First-principles data

## reaction Mo((CH$_3$)$_3$CN)2(N(CH$_3$)$_2$)2* → Mo(CH$_3$C(CH$_2$)(CH$_3$)N)((CH$_3$)$_3$CN)(N(CH$_3$)$_2$)2* + H* on Mo(110) precovered with 5.7 CH$_3$ per nm², 1.75 nm² cell
r2SCAN+rVV10//rev-vdW-DF2 results
remark: the same calculation in rev-vdW-DF2 missed its lab check on clean surfaces' barriers; getting through the layer probably has a higher barrier; it binds differently on the clean surface
coverage-induced shift of the transition-state energy from its clean-surface value, both relative to the gas phase: 4.15 eV

## reaction CH$_3$CH(CH$_3$)OH* → CH$_3$CH(CH$_3$)O* + H* on Ru(0001) precovered with 1.3 COD per nm², 1.59 nm² cell, cod: 1,5-cyclooctadiene
RPBE//rev-vdW-DF2 results
remark: the clean surface's cell may differ in width
coverage-induced shift of the transition-state energy from its clean-surface value, both relative to the gas phase: 0.02 eV